Crystal, System, Functional, Remark, Lowest formation energy plus long-range migration barrier (charge +1) [eV]
H_i in a-In-Ga-Zn-O (In:Ga:Zn = 2:1:3), "162-atom sample no. 3, Fermi level at the conduction band minimum, against ½H2", HISS, "a learned potential made the glass; the activation energy is too high, to judge by measurements", 0.59